Task: estimate the RPBE//rev-vdW-DF2 result for Al(CH3CH(CH2)CH3)(Me-amd)* → Al(CH3CH(CH2)CH3)* + Me-amd* on the Al/Rh-terminated RhAl(110) surface (Me-amd: N,N'-dimethylacetamidinate) (remark: this method puts whole depositions too far uphill).
Answer: ΔE_rxn (species adsorbed separately) 0.07 eV

Q: What does r2SCAN+rVV10//rev-vdW-DF2 give for the decomposition of adsorbed SiCl3N(CH3)2 to adsorbed SiCl2N(CH3)2 and adsorbed Cl on silicon-terminated TiSi(210) (indexed with b < c < a) (remark: not checked against measurements)?
A: The ΔE_rxn (species adsorbed separately) is -1.35 eV.